Calculated properties

crystal	system	functional	remark	result
amorphous indium zinc oxide with an atomic In:Zn ratio of 5:1	In atom (bonded to 5 O and 1 H; to 6 O without the defect; 2.20 Å from the defect) at an O vacancy holding one H (charge +1; as H on metal; the missing O was bonded to 3 In; nearest metals In at 2.0 Å, In at 2.3 Å, In at 2.3 Å, Zn at 3.0 Å and In at 3.4 Å)	LAK on r²SCAN geometries	such values missed their lab check, which had only other elements; a learned potential made the glass	¹¹⁵In C_Q -328 MHz
OH-covered β-Ga2O3(010) (terminal hydroxyl density 5.8 nm⁻², bridging hydroxyl density 5.8 nm⁻²)	C atom (in CH3O; bonded to 3 H and O) of the adsorbed product of the step OH* + MeOH → OMe* + H2O, surface coverage 0.73 nm⁻²	r²SCAN ΔSCF on r²SCAN+rVV10 geometries	not checked against measurements; the product may have lower forms	C 1s core-level shift (CLS) with respect to carbon bonded to 3 H and one O in the free methanol molecule -1.59 eV; initial-state part of the C 1s shift (relative to C bonded to 3 H and O in gaseous MeOH) -0.07 eV; final-state (screening) part of the C 1s shift (relative to C bonded to 3 H and O in gaseous MeOH) -1.52 eV
N_O near the a-Al2O3/a-InGaZnO4 interface	site in the amorphous InGaZnO4 film, 1.8 Å off interface 2, bonds to 2 indium and 2 zinc	HISS	one site in one model; includes a wider rearrangement of the stack; not converged with the cell's size; the same calculation in HSE06 missed its lab check	effective U for charge state +1 -0.13 eV
amorphous In-Ga-Zn oxide (In:Ga:Zn = 5:1:6)	O atom (bonded to 1 In, 1 Ga and 1 Zn; 2.82 Å from the defect) at an O vacancy holding one H (charge +1; as H on metal; the missing O was bonded to 4 Zn; nearest metals Zn at 1.9 Å, Zn at 1.9 Å, Zn at 1.9 Å, Zn at 2.2 Å and Ga at 3.4 Å)	HSE06 on r²SCAN geometries	such values missed their lab check; a learned potential made the glass	NQCC C_Q for ¹⁷O 4.97 MHz
the reaction HF* → F* + H* on Si-terminated Mo3Si(110) precovered with 8.9 F per nm²	1.35 nm² cell	RPBE//rev-vdW-DF2	the surface itself rearranges; any barrier to entering the layer is left out	ETS relative to the gas-phase reactant 0.58 eV
Cl adsorbed on clean Pd(100), coverage 3.3 nm⁻²	cell area 1.21 nm²	r²SCAN+rVV10	its electronic state is in doubt; r2SCAN+rVV10's magnetism here may be an artefact	mean net atomic charge (Bader) before modification, surface Pd that gains 1 added Cl neighbors -0.03 e; mean Bader charge of surface Pd bonded to 1 added Cl, after modification 0.08 e; average initial length of the Pd–Pd back bonds left unbroken by the modification, for surface Pd atoms that bond to 1 added Cl 2.745 Å; average length of the unbroken Pd–Pd back bonds after surface modification, for surface Pd atoms with 1 added Cl attached 2.754 Å
wurtzite cadmium sulphide	Be_Cd center	r²SCAN+rVV10 with HSE06 band edges	-	only stable charge state 0.00 e
amorphous Hf2Si2O5N2	reaction Hf-O + H2 → Hf-H + H-O of one molecule with one Hf-O bond, at one 2.21 Å bond picked for a low transition state, with the attacked Hf bonded to 6 O, and the leaving O to 3 Hf at angles of 99° and 137° to the bond	PBE0-D3(BJ) on r²SCAN+rVV10 geometries	the same calculation in r2SCAN+rVV10 missed its lab check on reaction energies; a learned potential made the glass; other bonds change too; the search is unsure in glasses with a metal; the attacked bond doesn't fully break	energy change on reaction, starting from the free gas and the gas-free glass (negative when favoured) 0.11 eV